Computed values

Si(OH)2(NH2)(NHSiH3) + H2O reaction yielding SiH3(NH2) + Si(OH)3(NH2) in water, in pure water, 1 M undissociated molecules, continuum solvation only by LC-ωPBE-D3(BJ)/SMD//B3LYP-D4 (remark: checked against only a few measurements) -> ΔrG(25 °C) -34.6 kJ/mol
amorphous In-Ga-Zn oxide (In:Ga:Zn = 2:3:1), O atom (neighbours Ga at 1.84 Å (which has 3 O), In at 2.06 Å (6 O), Zn at 2.10 Å (5 O); 3.15 Å from the defect) at an O vacancy (charge +1; the missing O was bonded to 2 In and 2 Ga; nearest metals Ga at 1.9 Å, In at 2.3 Å, Ga at 2.5 Å, In at 2.8 Å and In at 3.6 Å) by LAK on r²SCAN geometries (remark: a learned potential made the glass; it may ionize in a larger cell; this form is never the stable one in HSE06) -> s-orbital spin population in the atom's PAW sphere 0.005 electrons, atomic p spin population (PAW sphere) 0.053 electrons
the gas-phase addition Nb((CH3)3CN)(N(CH3)2)3 + SiH4 → Nb((CH3)3CNH)(N(CH3)2)3(SiH3) by transition-state theory with Eckart tunneling on r²SCAN-D4//ωB97X-D3(BJ) (remark: not checked against measurements; may be far slower at low pressure) -> log₁₀[k∞(100 °C)/(cm³ molec⁻¹ s⁻¹)] -27.3, log₁₀[k∞(200 °C)/(cm³ molec⁻¹ s⁻¹)] -24.4, log₁₀[k∞(300 °C)/(cm³ molec⁻¹ s⁻¹)] -22.3, log₁₀[k∞(400 °C)/(cm³ molec⁻¹ s⁻¹)] -20.8
interstitial boron just below the platinum (111) surface, 2.1 B nm⁻², minimum-energy subsurface site no deeper than 2.15 Å by BEEF-vdW on rescaled rev-vdW-DF2 geometries (remark: the same calculation in rev-vdW-DF2 missed its lab check on pure metals) -> energy change on absorbing one boron atom from BH3 gas, leaving 3/2 H2 in the gas phase (negative if energy is released) -1.98 eV, ΔE relative to on-surface B -0.62 eV
breakdown of SiH3SiH2 already adsorbed on Ni/Si-terminated NiSi(111) into SiH3* and SiH2* by RPBE//rev-vdW-DF2 (remark: the saddle has no imaginary mode on a rigid slab; an earlier saddle may be higher) -> Ea from the adsorbed reactant 0.30 eV
the gas-phase dissociative electron attachment e⁻ + GaMe2(NHtBu) → GaMe2 + NHtBu⁻ by PBE0-D3(BJ)//ωB97X-D3(BJ) (remark: not checked against measurements) -> thermochemical threshold at 0 K 2.94 eV
the reaction Nb(CH3NCH2)(N(CH3)2)4* → Nb(N(CH3)2)4* + CH3NCH2* on Si-terminated NbSi2(10-12) by RPBE//rev-vdW-DF2 (remark: this method puts whole depositions too far uphill) -> reaction energy with each species adsorbed separately -1.20 eV
molybdenum disulfide in P6_3/mmc, brittle cleavage parallel to the (0001) crystallographic plane, 2H phase, cleaved between atomic planes 3.10 Å apart, both surfaces S-terminated by r²SCAN+rVV10 -> decohesion stress at 0.15 Å opening without atomic relaxation 0.96 GPa, decohesion stress at 0.3 Å opening without atomic relaxation 1.50 GPa, decohesion stress at 0.45 Å opening without atomic relaxation 1.74 GPa, decohesion stress at 0.6 Å opening without atomic relaxation 1.84 GPa, decohesion stress at 0.64 Å opening without atomic relaxation 1.85 GPa, decohesion stress at 0.8 Å opening without atomic relaxation 1.80 GPa